Ti7SiN8 in Fm-3m | DFT-r2SCAN | optical dielectric constant (real part, 633 nm): -9.8 | imaginary part of the relative permittivity at 633 nm: 6.6
LaYAg2Sb4 in P4mm | r2SCAN+rVV10 | optical dielectric constant (real part, 633 nm): 6.4 | imaginary part of the relative permittivity at 633 nm: 14
Ca2Pt2O7 in Fd-3m | DFT-r2SCAN | optical dielectric constant (real part, 633 nm): 4.8 | imaginary part of the relative permittivity at 633 nm: 0.88
BaFe2P2 in I4/mmm | DFT-r2SCAN | optical dielectric constant (real part, 633 nm): 8.5 | imaginary part of the relative permittivity at 633 nm: 18
Ti4GaP in P4/mcc | DFT-r2SCAN | optical dielectric constant (real part, 633 nm): 0.66 | imaginary part of the relative permittivity at 633 nm: 22
Ag2Au9Zn4 in P-3m1 | DFT-r2SCAN | optical dielectric constant (real part, 633 nm): -20 | imaginary part of the relative permittivity at 633 nm: 9.3
Mg4Sb2N in I4/mmm | DFT-r2SCAN | optical dielectric constant (real part, 633 nm): 4.9 | imaginary part of the relative permittivity at 633 nm: 2.8
InBi in P4/nmm | r2SCAN+rVV10 | optical dielectric constant (real part, 633 nm): -24 | imaginary part of the relative permittivity at 633 nm: 48
LaAgIn3 in I4mm | DFT-r2SCAN | optical dielectric constant (real part, 633 nm): -3.2 | imaginary part of the relative permittivity at 633 nm: 24
Au4Sb in Imma | DFT-r2SCAN | optical dielectric constant (real part, 633 nm): -8.7 | imaginary part of the relative permittivity at 633 nm: 23
anti-ThCr2Si2-type Er2BiO2 in I4/mmm | DFT-r2SCAN | optical dielectric constant (real part, 633 nm): -0.07 | imaginary part of the relative permittivity at 633 nm: 0.49
V5Mo in P-3m1 | DFT-r2SCAN | optical dielectric constant (real part, 633 nm): 0.41 | imaginary part of the relative permittivity at 633 nm: 25